Computed values

the gas-phase ion-pair formation e⁻ + RhMe(CO)2 → RhMe(CO)⁻ + CO⁺ + e⁻; ωB97M-V//ωB97X-D3(BJ) (remark: not checked against measurements); minimum energy thermochemically required for the reaction at 0 K: 14.20 eV
amorphous InGaZnO_x (In/Ga/Zn molar ratio 4/1/1), Zn atom (bonded to 5 O; to 6 O without the defect; 2.55 Å from the defect) at an O vacancy holding one H (charge -1; as H on metal; the missing O was bonded to 4 In; nearest metals Ga at 1.7 Å, In at 1.7 Å, In at 1.8 Å, In at 3.2 Å and Zn at 3.6 Å); LAK on r²SCAN geometries (remark: such values missed their lab check; a learned potential made the glass; it may ionize in a larger cell; metals trap two of the electrons, and in HSE06 such forms are almost never as stable as charge +1); ⁶⁷Zn NQCC (C_Q): 18.4 MHz
SiO₂ with an amorphous structure, one NO molecule, at one cell's bottleneck, in a ring of 7 Si and 7 O atoms, centred 2.22 Å from the nearest atom of the undisturbed glass, closest contact N to O 2.51 Å; transition-state theory on r²SCAN+rVV10 (remark: not checked against measurements; a learned potential made the glass; the search can miss sites where the gas takes an electron or reacts; uncertain by an order of magnitude or more; a real film may be far more permeable); common logarithm of that cell's permeation coefficient in mol/(m s Pa) for a dilute gas at 25 °C: -24.0; common logarithm of that cell's permeation coefficient in mol/(m s Pa) for a dilute gas at 200 °C: -20.8; common logarithm of that cell's permeation coefficient in mol/(m s Pa) for a dilute gas at 400 °C: -19.1; common logarithm of that cell's permeation coefficient in mol/(m s Pa) for a dilute gas at 900 °C: -17.3
gaseous HfCl2(NEt2)⁺, singlet, rearranged, cation of: dichloro(diethylamido)hafnium; ωB97X-D3(BJ); zero point energy (ZPE): 3.857 eV
an N dangling bond (backed by three Ga) near the interface of SiO2 on GaN(1-100), 0.7 Å into the GaN from interface 2, total charge 0, reaction: N• + H2 → N-H + H; HISS (remark: one path at one site in one model; not checked against measurements); forward reaction barrier: 0.30 eV; E_a,rev: 0.76 eV; reaction energy: -0.47 eV
WBr₄ adsorbed on the Si-terminated (112) surface of tetragonal WSi₂; detailed balance with unit sticking on RPBE//rev-vdW-DF2 (remark: the same calculation in rev-vdW-DF2 missed its lab check on binding energies; the surface itself rearranges); log10 of the desorption rate constant in s⁻¹ at 200 °C: 3.1; log10 of the desorption rate constant in s⁻¹ at 300 °C: 5.7; log10 of the desorption rate constant in s⁻¹ at 400 °C: 7.5
orthorhombic Hf₀.₅Zr₀.₅O₂ sandwiched between W(001) electrodes with 6.0 additional O atoms/nm², H on O's site (1.1 Å outside the electrode's outer plane that the polarization points towards; nearest its centre are H at 0.0 Å, W at 2.0 Å and W at 2.0 Å) in a stack; PBEsol on r²SCAN geometries (remark: atoms' shifts narrowly missed their lab check; one small model of the interface; the stack has a lower, rebuilt form; includes a wider rearrangement of the stack); initial-state W 4f BE with the defect minus that without it, for one atom 3.0 Å from the defect center: 0.08 eV; initial-state O 1s BE with the defect minus that without it, for one atom 3.1 Å from the defect center: 0.25 eV; initial-state W 4f BE with the defect minus that without it, for one atom 3.2 Å from the defect center: 0.09 eV; initial-state O 1s BE with the defect minus that without it, for one atom 3.3 Å from the defect center: 0.16 eV; initial-state O 1s BE with the defect minus that without it, for one atom 3.4 Å from the defect center: 0.48 eV; initial-state Zr 3d BE with the defect minus that without it, for one atom 3.4 Å from the defect center: 0.30 eV
aqueous cleavage of the Si-O bond of Si(OH)3-OCH3 (a cluster model of deposited SiO2) by HF2⁻, 3 further explicit waters, etchant at 1 mol/L, associative path; r²SCAN-D4/SMD//B3LYP-D4 (remark: this method missed its lab check); Gibbs free energy of the product complex relative to the separated reactants at 25 °C: -15.4 kJ/mol
O vacancy with added H and F near the a-HfO₂/a-In₂O₃ interface, 0.0 Å into the amorphous HfO2 from interface 1; r²SCAN (remark: one site in one model; this method missed its lab check); r(O-H) at charge +2: 0.970 Å; oxygen–hydrogen harmonic stretching wavenumber, charge state +2: 3664 cm^-1; anharmonic O-H stretch vibration wavenumber, q = +2: 3476 cm^-1; harmonic ν(O-D) at q = +2: 2668 cm^-1; anharmonic ν(O-D), q = +2: 2567 cm^-1
CHNCHC(ads) → CCHNC(ads) + H(ads) on CoSi(100) with mixed Co/Si termination; r²SCAN+rVV10//rev-vdW-DF2 (remark: not checked against measurements; the slab's lower magnetic state isn't used); Δ_rE for separately adsorbed species: 0.61 eV
gaseous YCl2(PH3), name: dichloro(phosphine)yttrium; ωB97M-V//ωB97X-D3(BJ) (remark: not checked against measurements; a ground state's spin is unsure); EA_ad (anion is a loosely bound fragment complex): 1.27 eV
Ge–O hydrolysis (cluster: Ge(OH)₂F-OGe(OH)₃, model for: GeO₂, reagent and solvent: water), 3 further explicit waters, in pure water, associative path; ωB97M-V/SMD//B3LYP-D4 (remark: this method missed its lab check); ΔG‡(25 °C, largest rise from reactants or any earlier minimum): 19.4 kJ/mol; common logarithm of the transition-state theory (TST) rate per bond per second in pure water at 25 °C: 9.4
amorphous phase of InGaZnO₄ (3 K/ps quench), Zn atom (bonded to 5 O at 1.89 to 2.33 Å), defect-free, quenched sample 5; r²SCAN (remark: such values missed their lab check; a learned potential made the glass); ⁶⁷Zn NQCC (C_Q): -31.3 MHz; EFG asymmetry parameter η: 0.45
4H-silicon carbide, O dopant on a C site neighboring an O dopant on a C site (OC–OC), in its lowest form at each charge; HSE06 (remark: not checked against measurements); relaxation volume for q = +2, E_F at the VBM: 1.2 Å^3; relaxation volume at charge +2, Fermi level at the bottom of the conduction band: 1.9 Å^3; strain derivative of the defect formation energy, dE_f/dε, for biaxial tension in the (001) plane, q = +2, E_F at the VBM: -147 meV/%; lowest slope of formation energy vs. tensile strain among defect orientations, uniaxial stress along [100], charge +2, Fermi level at the valence band maximum: -231 meV/%; max. dE_f/dε over orientations (uniaxial stress ∥ [100], tensile ε > 0, q = +2, E_F = E_VBM): 79 meV/%
H-transfer step from adsorbed Ir(CH₂CHCH₂)₂ to the Ir(211) surface, Ir(CH₂CHCH₂)₂* → Ir(CH₂CHCH₂)(CH₂CHCH)* + H*; optB88-vdW//rev-vdW-DF2 (remark: this method puts whole depositions too far uphill); Δ_rE for separately adsorbed species: -0.29 eV
CH₃I on N-terminated ε-TaN(101̄1); optB88-vdW//rev-vdW-DF2 (remark: the same calculation in rev-vdW-DF2 missed its lab check on binding energies); harmonic-oscillator adsorption free energy at 10 Pa, 200 °C: -0.41 eV; harmonic-oscillator adsorption free energy at 10 Pa, 300 °C: -0.18 eV; harmonic-oscillator adsorption free energy at 10 Pa, 400 °C: 0.04 eV